Calculated properties

formula, space group, case, method, remark, electron effective mass [m_e]
K3SiH7, P4/mbm, -, DFT (PBEsol), doubtful, 1.16
ZrS3, P21/m, +2.25% shear strain between [001] and [010], GFN1-xTB (tight binding), doubtful: it relaxed to a cell whose proportions differ from the given one's by over 8%, 0.88
Lu2SnTe, I-42d, -, OFR2, doubtful, 1.03
Y4S3O4, Amm2, at 3 GPa, DFT (PBEsol), -, 0.33
Rb2PbTe2, Ibam, -, DFT (PBEsol), -, 0.88
GaB3NPAs2, Cm, -, MGGAC, -, 0.42
LiGe2P3, Cc, -, DFT (r2SCAN), -, 0.25
CaMg3Ge8O20, Pm, -, DFT (r2SCAN), -, 0.33
Xe, Im-3m, at 2 GPa, DFT (r2SCAN), -, 0.34
Ag2Al2SeS3, C2/m, -, DFT (r2SCAN), -, 0.54
CsIn4I5, R-3m, -, DFT (PBEsol), -, 0.35
Sc3Al3WO12, R3, -, DFT (PBEsol), doubtful, 4.48
ZnGa2Se4, Fd-3m, -, DFT (r2SCAN), -, 0.07
KSeO4, P-1, "+2.25% uniaxial strain along [100], other dimensions held", DFT (r2SCAN), -, 1.68
Pb2SiTeSe3, P21/m, on the lattice of Ba2SiTeSe3, DFT (PBEsol), -, 0.33
A-type Y2O3, -, -3% uniaxial strain along [11-20], hybrid DFT (HSE06), -, 0.78
LaTlSeTe, P-6m2, -, DFT (PBEsol), -, 0.94
LiCa2AgCl6, R3, at 2 GPa, vdW-DF, -, 0.57
AgCN, R3m, -1% biaxial strain in the (11-20) plane, mTASK, -, 0.68
Ag4Cd2SnGeS8, Pm, at 1.5 GPa, DFT (r2SCAN), -, 0.15
dry ice (CO2), -, -1.5% uniaxial strain along [110], HSE06+D3, -, 0.71
W3SSe5, Cm, -, rev-vdW-DF2, doubtful, 0.52
GaVO4, C2/m, -, OFR2, doubtful, 1.78
LiO2I, Cmcm, -, rev-vdW-DF2, -, 0.41